DFT-HSE06 run on Pt2Cu3Al2(11-20) (space group #160), 4.1 Å thick film finished: vacuum work function = 4.6 eV
DFT-PBEsol run on MgCrO3(0001) (space group #148), 9.1 Å thick film finished: vacuum work function = 6.1 eV
DFT-HSE06 run on Hf4GePN2(11-20) (space group #187), 4.9 Å thick film finished: vacuum work function = 3.5 eV
DFT (LDA) run on WAg(1 0 0) (space group #67), 6.3 Å thick film finished: vacuum work function = 4.5 eV
DFT-r2SCAN run on ZrTaC, thin film exposing the (110) face, thickness ≈ 9 Å, indices referred to the ordered cell, Si substituted for the outermost C finished: vacuum work function = 3.8 eV
DFT-r2SCAN run on Fe8Al2Si(1 0 0) (space group #12), 15.0 Å thick film (remark: doubtful) finished: vacuum work function = 4.1 eV
DFT-HSE06 run on AgCu (space group P4/nmm), (100) surface, 8.5 Å film finished: vacuum work function = 4.2 eV
DFT-r2SCAN run on HfZr2Ag, thin film exposing the (110) face, film thickness ~9 Å finished: vacuum work function = 3.9 eV
DFT-HSE06 run on Ta (space group Im-3m), (311) surface, 5.4 Å film finished: vacuum work function = 3.7 eV [observed: Ta (bcc (A2), Im-3m): work function 4.25 eV (thermionic emission)]
r2SCAN-L run on NbNi2Zn3 (space group P4/mmm), (101) surface, 10.9 Å film finished: vacuum work function = 4.4 eV
DFT-PBEsol run on Zr2TiVC4(11-20) (space group #160), 6.3 Å thick film finished: vacuum work function = 3.4 eV
r2SCAN+rVV10 run on Zr3FeAl3Si2(10-10) (space group #189), 5.7 Å thick film finished: vacuum work function = 3.7 eV
SOGGA run on LaAuCuGa2 (space group P4/nmm), (110) surface, 6.5 Å film finished: vacuum work function = 3.8 eV
DFT-r2SCAN run on Au5Zn2Al2(0 1 0) (space group #12), 8.7 Å thick film finished: vacuum work function = 4.7 eV
HISS run on Sc4TiIn5(1 1 0) (space group #123), 6.6 Å thick film (remark: doubtful) finished: vacuum work function = 4.0 eV
r2SCAN+SOC run on Ca3Pt4Si2(0 1 0) (space group #12), 8.5 Å thick film finished: vacuum work function = 3.6 eV
vdW-DF2 run on Nb8Ir(1 0 0) (space group #139), 4.8 Å thick film finished: vacuum work function = 3.4 eV
DFT-HSE06 run on La4RuAu(1 0 0) (space group #15), 8.3 Å thick film finished: vacuum work function = 2.5 eV
DFT-PBEsol run on fluorite-type PtSn2(3 1 1) (space group #225), 3.9 Å thick film finished: vacuum work function = 4.2 eV
HSE03 run on Sc4Pd2NiZn(11-20) (space group #166), 4.6 Å thick film finished: vacuum work function = 3.4 eV
DFT-HSE06 run on SrCu3(11-20) (space group #166), 4.2 Å thick film finished: vacuum work function = 3.4 eV
DFT-HSE06 run on Ta2RuPt(1 0 0) (space group #139), 6.1 Å thick film finished: vacuum work function = 4.7 eV
v2-sregTM run on Ni5SiSe2 (space group #139), isolated sheet, 1-layer finished: vacuum work function = 4.7 eV
DFT (LDA) run on Ga2AlN2As (space group Imm2), (100) surface, 6.8 Å film finished: vacuum work function = 4.3 eV